Simulation summary

[WC] Mn2Co4SiGe [P4/mmm, tetragonal] (remark: doubtful: it includes the strain energy of another functional's geometry): formation energy referenced to the Fm-3m phases of MnCo2Si and MnCo2Ge = 1.053 meV per atom